Relaxed structures from a DFT study of Mg on Al's site next to interstitial H in LaAlO3 (R-3c)

They can include metastable forms and reference structures, such as a clean host or a free molecule. Learned potentials proposed many of the starting structures, and made any amorphous part.

A periodic cell (Al31HLa32MgO96, charge +1, net moment 1 μB), relaxed in HSE06:
161
Lattice="0 0 -13.0697 0 -12.3752 4.3566 -10.7172 6.1876 4.3566" pbc="T T T"
O -1.413 -0.571 -11.942
Al -5.364 3.08 -10.882
O -1.199 -7.153 -9.795
O -0.117 -4.665 -9.766
La -2.52 -4.569 -9.82
O -1.248 -2.209 -9.814
La -5.363 0.013 -9.8
O -2.865 -0.039 -9.761
La 0 -0.004 -9.811
Al 0 -12.367 -8.712
Al -2.63 -7.814 -8.704
Al -5.35 -3.025 -8.673
Al -2.682 1.54 -8.71
O -2.555 -6.171 -7.708
O -1.427 -8.648 -7.595
O -4.098 -8.368 -7.598
La -5.383 -6.223 -7.578
O -4.106 -3.99 -7.605
O -6.773 -3.699 -7.619
O -1.422 -3.708 -7.617
O -5.158 -1.507 -7.647
La -2.665 -1.53 -7.62
O -6.789 0.625 -7.612
O -1.442 0.636 -7.601
O -9.459 0.94 -7.623
O -4.105 0.957 -7.597
O -7.862 3.109 -7.642
O -9.457 5.276 -7.631
Al -0.001 -9.291 -6.533
Al -2.707 -4.601 -6.525
Al -10.687 -0.014 -6.542
Al -5.355 0.005 -6.531
Al -0.01 -0.003 -6.54
O -1.257 -10.249 -5.471
O -3.937 -9.941 -5.454
O -3.936 -5.59 -5.471
O -1.281 -5.351 -5.541
O -6.614 -5.29 -5.457
La -10.684 -3.117 -5.453
O -6.593 -0.957 -5.459
O -1.25 -0.95 -5.46
O -9.258 -0.645 -5.48
O -3.921 -0.634 -5.453
La -8.031 1.55 -5.455
O -9.282 3.711 -5.455
O -5.524 -7.754 -5.416
La -2.693 -7.762 -5.41
O -0.186 -7.778 -5.401
O -8.202 -3.119 -5.423
La -5.363 -3.101 -5.439
O -2.842 -3.118 -5.407
La -0.003 -3.102 -5.445
O -5.559 1.525 -5.424
La -2.673 1.532 -5.445
Al -0.011 -6.202 -4.368
Al -8.024 -1.551 -4.368
Al -2.675 -1.548 -4.352
Al -5.332 3.07 -4.359
Al -5.357 -6.19 -4.348
Al -10.689 3.107 -4.35
La -5.359 -9.279 -3.257
La -0.003 -9.276 -3.277
O -2.487 -9.245 -3.324
O -10.523 -4.612 -3.302
La -8.036 -4.646 -3.268
O -5.184 -4.622 -3.296
O -6.789 -2.453 -3.257
O -4.11 -2.154 -3.263
O -9.466 -2.141 -3.259
La -10.656 -0.002 -3.28
O -7.875 0.023 -3.306
La -5.359 -0.006 -3.28
O -2.48 -0.001 -3.278
O -4.088 2.115 -3.293
La -8.049 4.64 -3.265
O -10.547 4.66 -3.296
O -4.102 -7.085 -3.248
O -6.773 -6.796 -3.246
O -1.437 -6.767 -3.235
La -2.689 -4.635 -3.246
O -1.436 -2.461 -3.249
O -9.458 2.196 -3.249
O -6.777 2.495 -3.235
Al -8.034 -7.728 -2.177
Al -2.688 -7.735 -2.172
Al -5.36 -3.092 -2.198
Al -0.01 -3.095 -2.189
Al -8.041 1.546 -2.178
Al -2.68 1.539 -2.187
O -0.158 -10.85 -1.062
O -3.921 -8.723 -1.146
O -6.603 -8.353 -1.077
O -1.259 -8.369 -1.095
O -8.238 -6.191 -1.1
La -5.378 -6.185 -1.073
O -1.253 -4.066 -1.121
O -6.612 -4.02 -1.107
O -9.291 -3.725 -1.108
O -3.933 -3.722 -1.101
O -5.531 -1.556 -1.075
O -0.188 -1.568 -1.057
La -8.056 -1.549 -1.104
La -2.667 -1.534 -1.101
O -9.31 0.578 -1.13
O -3.938 0.619 -1.102
O -6.623 0.898 -1.103
La -5.388 3.048 -1.087
O -2.901 -6.214 -1.001
O -8.244 3.038 -1.034
Al -8.059 -4.643 -0.012
Al -2.681 -4.609 0.027
Al -5.361 0.018 -0.009
Al -8.047 4.619 0.016
La -5.405 -2.978 0.978
O -2.43 -3.021 1.024
O -10.563 1.576 1.011
O -1.412 -9.893 1.102
O -5.045 -7.81 1.052
La -2.622 -7.751 1.062
O -6.876 -5.561 1.062
O -1.417 -5.538 1.126
O -9.503 -5.234 1.089
O -7.879 -3.067 1.06
O -9.471 -0.893 1.102
O -4.096 -0.888 1.087
O -6.779 -0.622 1.089
La -8.049 1.539 1.093
La -2.69 1.531 1.101
O -5.201 1.557 1.067
O -9.482 4.044 1.105
O -4.079 -5.07 1.226
O -6.812 3.711 1.151
Mg -5.407 -6.287 2.146
Al -8.043 -1.542 2.178
Al -2.674 -1.543 2.169
H -4.862 -4.55 2.663
O -9.29 -6.833 3.243
La -8.104 -4.652 3.237
O -9.295 -2.493 3.244
O -3.934 -2.521 3.221
O -9.294 2.449 3.24
O -1.263 -11.455 3.268
O -2.881 -9.274 3.255
O -6.628 -7.225 3.325
O -5.562 -4.59 3.343
O -6.609 -2.157 3.266
La -10.71 0.002 3.263
O -8.219 -0.014 3.281
O -6.608 2.143 3.273
La -8.041 4.637 3.269
O -3.807 -6.7 3.468
Al -10.711 -3.096 4.352
Al -8.033 1.541 4.356
La -10.713 -6.187 5.447
O -7.871 -6.169 5.421
O -10.537 -1.527 5.405
La -8.036 -1.546 5.437
La -10.683 3.11 5.42
O -9.455 -3.995 5.451
Al -8.033 -4.643 6.526
O -9.301 -5.58 7.599

A periodic cell (Al31HLa32MgO96), relaxed in HSE06:
161
Lattice="0 0 -13.0697 0 -12.3752 4.3566 -10.7172 6.1876 4.3566" pbc="T T T"
O -1.41 -0.568 -11.932
Al -5.362 3.086 -10.883
O -1.216 -7.132 -9.8
La -2.566 -4.666 -9.767
O -0.144 -4.662 -9.767
O -1.258 -2.199 -9.798
La -5.358 0.014 -9.802
O -2.879 -0.039 -9.76
La -0.006 -0.007 -9.81
Al -2.662 -7.738 -8.699
Al -5.346 -3.025 -8.679
Al -2.683 1.544 -8.713
O -1.421 -8.664 -7.619
O -4.097 -8.347 -7.585
La -5.346 -6.221 -7.616
O -2.455 -6.181 -7.606
O -4.093 -4.012 -7.625
O -6.766 -3.69 -7.615
O -1.405 -3.706 -7.596
O -5.143 -1.511 -7.648
La -2.66 -1.548 -7.622
O -6.786 0.62 -7.624
O -1.442 0.631 -7.611
O -9.46 0.941 -7.61
O -4.107 0.966 -7.594
La -10.702 3.103 -7.634
O -7.855 3.106 -7.648
O -9.456 5.269 -7.639
Al -0.005 -9.287 -6.537
Al -2.677 -4.644 -6.522
Al -10.697 -0.009 -6.535
Al -5.358 0.004 -6.533
Al -0.015 -0.002 -6.54
Al -8.041 4.642 -6.541
O -1.259 -10.249 -5.478
O -3.938 -9.931 -5.452
O -3.943 -5.586 -5.467
O -6.616 -5.281 -5.453
O -6.604 -0.964 -5.475
O -1.262 -0.948 -5.469
O -9.27 -0.639 -5.464
O -9.298 3.706 -5.468
O -5.535 -7.753 -5.416
O -0.206 -7.755 -5.411
La -2.687 -7.739 -5.439
O -1.262 -5.265 -5.419
La -10.711 -3.104 -5.443
O -8.222 -3.119 -5.425
La -5.356 -3.107 -5.446
O -2.868 -3.109 -5.424
La -0.006 -3.1 -5.435
O -3.931 -0.624 -5.446
La -8.044 1.55 -5.447
O -5.572 1.516 -5.419
La -2.675 1.538 -5.448
Al -10.716 -6.185 -4.356
Al -5.358 -6.187 -4.352
Al -8.03 -1.548 -4.367
Al -2.68 -1.548 -4.358
Al -5.348 3.069 -4.38
Al -0.007 -6.182 -4.345
Al -10.699 3.101 -4.349
La -5.359 -9.273 -3.265
La -0.01 -9.269 -3.274
O -2.474 -9.247 -3.322
O -4.098 -7.084 -3.255
O -10.511 -4.617 -3.302
La -8.036 -4.641 -3.274
O -5.18 -4.618 -3.298
La -2.687 -4.638 -3.254
O -6.785 -2.457 -3.27
O -1.427 -2.471 -3.265
O -4.106 -2.147 -3.258
La -10.699 -0.001 -3.252
O -7.85 0.019 -3.299
La -5.359 0.002 -3.277
O -2.476 0.003 -3.283
O -4.087 2.139 -3.29
O -9.451 2.19 -3.262
La -8.041 4.642 -3.263
O -10.538 4.661 -3.294
O -6.775 -6.79 -3.246
O -1.426 -6.766 -3.208
O -9.461 -2.14 -3.246
O -6.778 2.498 -3.233
Al -2.691 -7.737 -2.168
Al -5.361 -3.091 -2.202
Al -0.003 -3.098 -2.177
Al -8.039 1.549 -2.176
Al -2.677 1.541 -2.182
O -3.936 -8.74 -1.173
O -0.174 -10.845 -1.064
O -6.626 -8.371 -1.102
O -1.266 -8.369 -1.086
O -8.247 -6.191 -1.1
La -5.387 -6.19 -1.071
La -0.007 -6.188 -1.083
O -1.264 -4.068 -1.124
O -6.623 -4.018 -1.117
O -9.301 -3.714 -1.097
O -3.941 -3.71 -1.101
O -5.547 -1.551 -1.079
O -0.203 -1.571 -1.057
La -8.06 -1.542 -1.106
La -2.668 -1.536 -1.098
O -9.307 0.581 -1.126
O -3.941 0.609 -1.115
O -6.621 0.915 -1.093
La -5.358 3.089 -1.093
O -2.921 -6.217 -0.994
O -8.263 3.042 -1.033
Al -0.004 -9.279 0.001
Al -8.062 -4.638 -0.011
Al -2.691 -4.606 0.032
Al -5.36 0.028 -0.012
Al -8.05 4.623 0.013
O -5.099 -7.795 0.97
La -5.403 -2.976 0.973
O -2.428 -3.013 1.015
O -1.412 -9.888 1.115
La -2.672 -7.742 1.109
O -6.876 -5.552 1.061
O -1.426 -5.541 1.121
O -9.503 -5.227 1.097
O -7.872 -3.062 1.062
O -9.467 -0.907 1.091
O -4.097 -0.89 1.081
O -6.775 -0.609 1.098
La -8.04 1.547 1.093
La -2.681 1.549 1.089
O -10.513 1.571 1.063
O -5.182 1.569 1.061
O -6.8 3.715 1.133
O -9.471 4.054 1.122
O -4.096 -5.048 1.213
Mg -5.388 -6.313 2.14
Al -2.677 -1.555 2.176
Al -8.046 -1.539 2.18
H -4.884 -4.558 2.637
La -8.102 -4.656 3.233
O -9.301 -2.492 3.243
O -3.94 -2.533 3.215
O -1.259 -11.467 3.269
O -2.86 -9.303 3.286
O -6.667 -7.224 3.29
O -9.309 -6.822 3.259
O -3.862 -6.814 3.328
O -5.565 -4.594 3.34
O -6.614 -2.15 3.272
O -8.235 -0.009 3.281
O -6.612 2.14 3.258
O -9.296 2.467 3.268
La -8.037 4.64 3.266
Al -8.038 1.545 4.357
La -10.715 -6.182 5.449
O -7.849 -6.164 5.414
O -9.454 -4.002 5.44
O -10.532 -1.529 5.418
La -8.042 -1.547 5.442
Al -8.031 -4.643 6.522
O -9.301 -5.591 7.59

A periodic cell (Al31HLa32MgO96, charge -2), relaxed in HSE06:
161
Lattice="0 0 -13.0697 0 -12.3752 4.3566 -10.7172 6.1876 4.3566" pbc="T T T"
La -0.009 -3.081 -11.973
Al -2.668 -1.54 -10.89
O -1.183 -2.214 -9.898
La -2.712 -4.645 -9.756
O -3.824 -2.47 -9.808
O -0.123 -4.693 -9.727
O -2.782 -0.018 -9.732
Al -2.659 -7.758 -8.701
Al -0.002 -3.093 -8.711
Al -8.055 1.586 -8.702
Mg -5.317 -3.067 -8.64
O -5.559 -1.169 -7.875
O -4.017 -4.37 -7.709
O -7.977 3.224 -7.743
O -1.436 -8.676 -7.577
O -4.122 -8.339 -7.619
O -2.393 -6.27 -7.61
O -1.43 -3.696 -7.624
La -7.981 -1.523 -7.636
La -2.658 -1.501 -7.634
O -4.115 1.024 -7.593
La -5.39 3.107 -7.622
O -6.853 -3.687 -7.54
O -1.439 0.741 -7.53
O -9.511 5.354 -7.531
O -6.867 0.91 -7.439
H -4.278 -2.478 -6.959
Al -2.658 -4.696 -6.535
Al -8.049 -4.636 -6.52
Al -5.392 0.059 -6.54
O -3.911 -9.965 -5.524
La -2.667 -7.746 -5.457
O -6.605 -5.359 -5.49
O -1.201 -5.322 -5.503
O -9.275 -0.689 -5.521
O -3.923 -0.652 -5.512
La -0.004 -12.368 -5.445
O -1.227 -10.23 -5.44
O -5.49 -7.794 -5.36
O -0.131 -7.791 -5.367
O -3.885 -5.628 -5.398
La -10.71 -3.095 -5.445
La -5.37 -3.124 -5.403
La -0.022 -3.098 -5.448
O -6.611 -0.937 -5.435
O -1.235 -0.949 -5.441
La -2.688 1.545 -5.444
La -8.048 1.552 -5.427
O -9.261 3.685 -5.429
O -8.195 -3.159 -5.322
O -2.768 -3.187 -5.338
O -5.48 1.502 -5.324
Al -2.683 -10.805 -4.351
Al -8.043 -1.54 -4.354
Al -2.691 -1.549 -4.368
Al -5.354 -6.199 -4.345
O -2.541 -9.202 -3.352
La -0.006 -9.277 -3.258
O -6.808 -6.769 -3.251
O -1.45 -6.762 -3.262
O -10.572 -4.594 -3.346
La -8.042 -4.638 -3.265
O -5.221 -4.603 -3.31
La -2.68 -4.634 -3.272
O -9.482 -2.121 -3.251
O -4.127 -2.134 -3.26
La -10.701 0.009 -3.265
La -5.36 0.004 -3.282
O -7.91 0.066 -3.341
O -2.555 0.057 -3.341
O -6.818 2.534 -3.256
O -10.596 4.703 -3.336
O -4.143 -7.055 -3.17
O -6.808 -2.393 -3.178
O -1.453 -2.387 -3.179
O -9.492 2.245 -3.176
O -4.139 2.237 -3.175
Al -8.053 -7.72 -2.178
Al -2.684 -7.731 -2.177
Al -10.715 -3.102 -2.182
Al -5.357 -3.094 -2.158
Al -0.005 -3.088 -2.177
Al -2.682 1.548 -2.177
Al -8.038 1.553 -2.17
O -6.592 -8.424 -1.17
O -1.235 -8.421 -1.165
O -9.272 -3.795 -1.183
O -3.902 -3.78 -1.164
O -6.572 0.869 -1.187
O -3.91 -8.697 -1.081
La -5.354 -6.183 -1.086
O -6.597 -4.054 -1.093
O -1.23 -4.058 -1.093
La -8.028 -1.56 -1.09
La -2.685 -1.558 -1.086
O -9.255 0.573 -1.08
O -3.905 0.581 -1.085
La -5.352 3.084 -1.088
O -0.133 -10.878 -0.999
O -8.185 -6.239 -1.021
O -2.81 -6.242 -1.011
O -5.488 -1.601 -1.009
O -0.133 -1.604 -1
O -8.19 3.027 -0.994
Al -5.36 -9.275 0.009
Al -0.001 -9.273 0.006
Al -8.048 -4.642 -0.009
Al -2.68 -4.638 0.006
Al -10.716 0.004 0.006
Al -5.365 0 -0.01
Al -0.005 0.004 0.001
Al -8.052 4.641 -0.006
O -5.214 -7.681 1.015
O -7.957 -3.032 0.966
O -2.538 -3.032 0.998
O -6.839 -0.558 1.049
O -10.587 1.616 1.007
O -5.239 1.612 0.996
La -0.007 -12.36 1.082
O -1.46 -9.859 1.09
La -8.057 -7.716 1.094
La -2.675 -7.716 1.097
O -6.827 -5.528 1.121
O -9.492 -5.225 1.086
O -4.125 -5.237 1.079
O -1.461 -0.575 1.078
La -2.694 1.549 1.095
La -8.051 1.566 1.091
O -9.495 4.069 1.095
O -1.452 -5.504 1.156
La -5.372 -3.096 1.16
O -4.141 -0.855 1.162
O -9.503 -0.837 1.185
O -6.822 3.781 1.165
Al -10.711 -6.171 2.188
Al -5.37 -6.2 2.168
Al -0.005 -6.185 2.176
Al -8.053 -1.539 2.162
Al -5.363 3.097 2.18
O -6.652 -2.26 3.074
O -1.226 -11.511 3.187
O -6.608 -7.192 3.242
O -9.272 -6.875 3.189
O -3.902 -6.876 3.222
La -5.374 -0.009 3.24
O -9.273 2.402 3.174
O -2.82 -9.339 3.339
O -1.231 -7.165 3.255
O -5.557 -4.75 3.254
La -7.985 -4.603 3.285
O -9.291 -2.498 3.261
La -10.714 -0.004 3.286
O -6.603 2.156 3.265
O -8.143 -0.039 3.37
La -5.384 -6.194 5.425
O -7.925 -6.131 5.359
O -10.606 -1.484 5.362
O -9.511 0.978 5.435
O -9.512 -3.948 5.538
La -8.035 -7.729 7.618
O -9.278 -5.611 7.618

A periodic cell (Al31HLa32MgO96, charge +1, net moment 1 μB), relaxed in DD-r2SCAN (22.6% exact exchange):
161
Lattice="0 0 -13.0462 0 -12.3347 4.3487 -10.6821 6.1673 4.3487" pbc="T T T"
O -1.393 -0.597 -11.918
La -2.68 1.527 -11.946
Al -5.347 3.071 -10.859
O -1.219 -7.096 -9.783
La -2.508 -4.556 -9.799
O -1.262 -2.224 -9.79
La -5.348 0.015 -9.782
La -8.017 4.623 -9.779
O -0.092 -4.646 -9.75
O -2.827 -0.036 -9.744
Al -0.002 -12.323 -8.694
Al -2.621 -7.788 -8.685
Al -5.332 -3.016 -8.657
Al -8.008 1.538 -8.695
Al -2.674 1.536 -8.692
O -2.586 -6.153 -7.702
O -1.4 -8.583 -7.584
O -4.064 -8.371 -7.577
La -5.376 -6.201 -7.559
O -4.07 -3.943 -7.594
O -6.731 -3.721 -7.603
O -1.397 -3.728 -7.599
O -5.178 -1.503 -7.633
La -2.659 -1.524 -7.605
O -6.745 0.658 -7.6
O -1.416 0.665 -7.593
O -9.407 0.909 -7.602
O -4.071 0.922 -7.578
La -10.65 3.102 -7.631
O -7.868 3.102 -7.626
O -9.408 5.291 -7.616
Al -0.001 -9.258 -6.519
Al -2.698 -4.583 -6.511
Al -10.652 -0.012 -6.529
Al -5.338 0.007 -6.518
Al -0.011 -0.001 -6.525
O -1.276 -10.18 -5.462
O -3.945 -5.539 -5.464
O -1.301 -5.362 -5.526
O -6.594 -0.919 -5.452
O -1.269 -0.914 -5.453
O -9.251 -0.67 -5.462
La 0 -12.333 -5.441
O -3.948 -9.937 -5.435
O -5.475 -7.727 -5.404
La -2.685 -7.735 -5.398
O -0.15 -7.749 -5.391
O -6.615 -5.301 -5.44
La -10.651 -3.102 -5.443
O -8.144 -3.105 -5.414
La -5.347 -3.086 -5.426
O -2.8 -3.106 -5.396
La -0.003 -3.087 -5.434
O -3.931 -0.663 -5.439
La -8.003 1.548 -5.441
O -5.506 1.522 -5.413
La -2.667 1.532 -5.433
O -9.272 3.728 -5.446
Al -0.013 -6.178 -4.358
Al -7.999 -1.543 -4.358
Al -5.341 -6.167 -4.337
Al -2.667 -1.541 -4.342
Al -10.653 3.099 -4.339
Al -5.316 3.063 -4.348
O -2.513 -9.215 -3.311
La -0.004 -9.246 -3.266
O -10.526 -4.595 -3.293
La -8.012 -4.629 -3.26
O -5.199 -4.605 -3.288
O -6.745 -2.413 -3.256
O -4.076 -2.175 -3.251
La -10.622 -0.003 -3.27
O -7.881 0.023 -3.295
La -5.34 -0.003 -3.269
O -2.507 0.003 -3.272
O -4.057 2.142 -3.285
O -10.543 4.645 -3.285
La -8.019 4.63 -3.256
La -5.343 -9.248 -3.249
O -4.069 -7.03 -3.244
O -6.733 -6.801 -3.234
O -1.414 -6.775 -3.227
La -2.68 -4.619 -3.241
O -1.41 -2.418 -3.246
O -9.414 -2.164 -3.248
O -9.408 2.219 -3.246
O -6.738 2.458 -3.227
Al -8.008 -7.701 -2.169
Al -2.68 -7.708 -2.166
Al -5.343 -3.08 -2.192
Al -0.011 -3.084 -2.183
Al -8.016 1.543 -2.172
Al -2.673 1.537 -2.18
O -0.132 -10.811 -1.058
O -3.929 -8.659 -1.139
O -6.602 -8.354 -1.07
O -1.274 -8.368 -1.088
O -8.178 -6.17 -1.091
La -5.359 -6.161 -1.066
O -6.614 -3.974 -1.11
O -1.271 -4.018 -1.121
O -9.284 -3.744 -1.101
O -3.943 -3.738 -1.093
O -0.156 -1.56 -1.054
La -8.031 -1.541 -1.099
O -5.484 -1.548 -1.072
La -2.66 -1.528 -1.096
O -9.299 0.611 -1.126
O -3.945 0.646 -1.1
O -6.62 0.871 -1.095
La -5.374 3.044 -1.081
O -2.859 -6.19 -1.001
O -8.183 3.034 -1.034
Al -8.033 -4.624 -0.01
Al -2.672 -4.592 0.027
Al -5.345 0.018 -0.007
Al -8.024 4.607 0.018
La -5.389 -2.975 0.982
O -2.454 -3.011 1.026
O -10.564 1.571 1.014
O -1.391 -9.884 1.106
O -5.066 -7.782 1.058
La -2.62 -7.722 1.063
O -6.826 -5.503 1.058
O -1.389 -5.489 1.117
O -9.45 -5.245 1.095
O -7.886 -3.053 1.057
O -9.422 -0.858 1.1
O -4.068 -0.859 1.085
O -6.741 -0.644 1.092
La -8.025 1.536 1.094
O -5.216 1.553 1.069
O -6.765 3.733 1.142
O -9.43 3.999 1.109
La -10.68 6.167 1.091
O -4.045 -5.087 1.224
Mg -5.39 -6.258 2.146
Al -8.018 -1.536 2.176
Al -2.667 -1.537 2.167
H -4.826 -4.543 2.657
O -9.284 -6.838 3.247
La -8.071 -4.634 3.236
O -9.284 -2.454 3.238
O -3.94 -2.485 3.214
O -9.286 2.412 3.242
O -1.279 -11.444 3.266
O -2.843 -9.242 3.254
O -6.631 -7.16 3.317
O -5.514 -4.577 3.34
O -6.608 -2.184 3.262
La -10.677 0.006 3.259
O -8.159 -0.013 3.28
O -6.61 2.169 3.263
O -3.818 -6.704 3.471
Al -10.677 -3.083 4.347
O -7.883 -6.15 5.419
O -9.406 -3.951 5.44
O -10.531 -1.52 5.399
La -8.009 -1.539 5.429
Al -8.01 -4.626 6.518
O -9.291 -5.528 7.588

A periodic cell (Al31HLa32MgO96), relaxed in DD-r2SCAN (22.6% exact exchange):
161
Lattice="0 0 -13.0462 0 -12.3347 4.3487 -10.6821 6.1673 4.3487" pbc="T T T"
O -1.389 -0.595 -11.909
Al -5.343 3.075 -10.863
O -1.233 -7.082 -9.787
O -1.27 -2.224 -9.78
La -5.341 0.013 -9.787
La -0.004 -0.006 -9.79
La -2.552 -4.651 -9.747
O -0.114 -4.65 -9.746
O -2.838 -0.042 -9.74
Al -2.653 -7.715 -8.682
Al -5.328 -3.019 -8.665
Al -2.674 1.537 -8.696
O -1.395 -8.6 -7.603
O -4.063 -8.348 -7.565
La -5.33 -6.204 -7.601
O -2.482 -6.157 -7.6
O -4.06 -3.964 -7.61
O -6.726 -3.711 -7.602
O -1.381 -3.721 -7.578
O -5.164 -1.506 -7.639
La -2.653 -1.544 -7.607
O -6.743 0.653 -7.609
O -1.416 0.659 -7.599
O -9.408 0.909 -7.59
O -4.074 0.932 -7.576
La -10.667 3.091 -7.618
O -7.862 3.099 -7.64
O -9.407 5.285 -7.621
Al -0.004 -9.258 -6.524
Al -2.667 -4.63 -6.51
Al -10.66 -0.01 -6.523
Al -5.34 0.003 -6.521
Al -0.014 -0.003 -6.526
Al -8.013 4.625 -6.528
O -1.274 -10.188 -5.47
O -3.947 -5.542 -5.46
O -6.603 -0.931 -5.469
O -1.276 -0.919 -5.462
O -9.261 -0.671 -5.451
O -9.285 3.718 -5.461
O -3.944 -9.932 -5.439
O -5.485 -7.731 -5.402
La -2.675 -7.713 -5.427
O -0.168 -7.733 -5.397
O -6.612 -5.297 -5.443
O -1.275 -5.284 -5.412
La -10.676 -3.093 -5.434
O -8.16 -3.111 -5.414
La -5.338 -3.096 -5.435
O -2.824 -3.104 -5.408
La -0.004 -3.09 -5.427
O -3.938 -0.66 -5.437
La -8.014 1.543 -5.436
O -5.515 1.507 -5.404
La -2.668 1.534 -5.436
Al -8.003 -1.544 -4.358
Al -5.332 3.058 -4.371
Al -10.681 -6.166 -4.347
Al -5.34 -6.168 -4.343
Al -0.006 -6.163 -4.337
Al -2.671 -1.544 -4.349
Al -10.662 3.091 -4.34
La -5.342 -9.246 -3.259
O -2.499 -9.218 -3.315
La -0.009 -9.242 -3.265
O -10.513 -4.601 -3.298
La -8.011 -4.627 -3.268
O -5.194 -4.602 -3.294
O -6.741 -2.417 -3.267
O -1.402 -2.427 -3.257
O -7.857 0.02 -3.295
La -5.34 0.001 -3.268
O -2.504 0.007 -3.283
O -9.402 2.212 -3.255
O -4.057 2.169 -3.276
O -10.533 4.647 -3.29
O -4.067 -7.031 -3.248
O -6.736 -6.794 -3.236
O -1.404 -6.773 -3.201
La -2.677 -4.624 -3.248
O -9.409 -2.163 -3.237
O -4.073 -2.169 -3.246
La -10.664 -0.004 -3.245
O -6.739 2.46 -3.227
Al -2.681 -7.712 -2.163
Al -5.344 -3.081 -2.197
Al -0.003 -3.089 -2.172
Al -8.012 1.544 -2.172
Al -2.668 1.535 -2.176
O -3.938 -8.681 -1.166
O -0.145 -10.812 -1.058
O -6.621 -8.381 -1.103
O -1.277 -8.373 -1.083
O -8.183 -6.178 -1.088
La -5.367 -6.168 -1.068
La -0.006 -6.167 -1.08
O -6.621 -3.977 -1.121
O -1.277 -4.028 -1.125
O -9.29 -3.739 -1.095
O -3.948 -3.733 -1.096
La -8.033 -1.537 -1.102
O -5.497 -1.548 -1.073
La -2.659 -1.533 -1.094
O -9.292 0.607 -1.123
O -3.944 0.631 -1.114
O -6.615 0.881 -1.092
La -5.34 3.084 -1.09
O -2.877 -6.199 -0.991
O -0.166 -1.57 -1.05
O -8.199 3.032 -1.031
Al -0.004 -9.249 0.002
Al -8.035 -4.622 -0.01
Al -2.68 -4.593 0.031
Al -5.342 0.026 -0.011
Al -8.025 4.609 0.014
O -5.125 -7.765 0.966
La -5.386 -2.977 0.976
O -2.452 -3.004 1.013
O -1.391 -9.881 1.116
La -8.01 -7.706 1.092
La -2.669 -7.717 1.108
O -6.827 -5.491 1.06
O -1.398 -5.494 1.116
O -9.45 -5.239 1.101
O -7.88 -3.047 1.053
O -9.418 -0.87 1.093
O -4.069 -0.862 1.082
O -6.738 -0.631 1.1
La -8.014 1.542 1.091
La -2.67 1.543 1.088
O -10.514 1.568 1.057
O -5.195 1.565 1.057
O -6.754 3.735 1.127
O -9.42 4.01 1.125
O -4.06 -5.066 1.212
Mg -5.372 -6.289 2.138
Al -2.669 -1.551 2.172
Al -8.02 -1.535 2.177
H -4.847 -4.557 2.63
La -8.067 -4.643 3.232
O -9.287 -2.459 3.236
O -3.944 -2.5 3.206
O -6.609 2.16 3.247
O -1.271 -11.464 3.261
O -2.815 -9.278 3.289
O -6.667 -7.164 3.281
O -9.3 -6.833 3.257
O -3.874 -6.833 3.322
O -5.512 -4.588 3.339
O -6.609 -2.183 3.261
O -8.172 -0.015 3.283
O -9.284 2.422 3.262
La -8.011 4.624 3.262
Al -8.011 1.539 4.35
La -10.68 -6.166 5.439
O -7.86 -6.145 5.407
O -9.405 -3.959 5.433
O -10.528 -1.523 5.407
La -8.014 -1.543 5.432
Al -8.005 -4.63 6.512
O -9.287 -5.545 7.577
